* wurtzite AlN with B on 4.17% of the cation sites, (0001) film at 0% biaxial strain, one quasi-random Al46B2N48 cell, uniform polarization reversal through the layered hexagonal structure: DFT (PBEsol) (remark: not checked against measurements) polarization reversal barrier 393.8 meV per formula unit, end-point energy difference of the switching path (final minus initial) at fixed dopant arrangement 0.0 meV per formula unit
* (Zn, Zr)-codoped w-Al0.75Sc0.25N with Zn on 8.33% and Zr on 8.33% of cation sites, zero pressure, one Al28Sc12Zr4Zn4N48 SQS, single-domain state: r2SCAN+rVV10 clamped-ion piezoelectric constant e33 -0.57 C m⁻², ion-relaxation contribution to e33 3.17 C m⁻², frozen-ion elastic constant C33 361 GPa
* copper (Fm-3m, #225), free-standing [110] NW (diameter 1.02 nm), temperature 300 K, axial current flow, 18 atoms in the 1D unit cell: PBEsol on rescaled r2SCAN geometries (remark: not checked against measurements) Sharvin conductance 11.4 G₀, ballistic conductance normalised to cross-sectional area 1.09 ×10¹⁵ S/m², bulk-normalized ballistic conductance per area 0.924, CRTA conductivity divided by the bulk value at identical τ 0.812
* otherwise clean Si0.75Ge0.25(001)-2×1, strained to the lattice of Si (−1.0%), reaction Cl* + H* → HCl(g) (recombinative desorption) at neighbouring atoms of two dimers in one row (Si-Cl and Si-H), 2.36 nm² cell: r2SCAN+rVV10 (remark: this method missed its lab check on barriers; one random arrangement of the alloy; the saddle may be that of another motion) forward reaction barrier, E_a,fwd 2.31 eV, activation energy of the reverse reaction starting from the adsorbed products 0.07 eV, ΔE‡_overall, largest rise from any state to a subsequent one, desorption step included 2.65 eV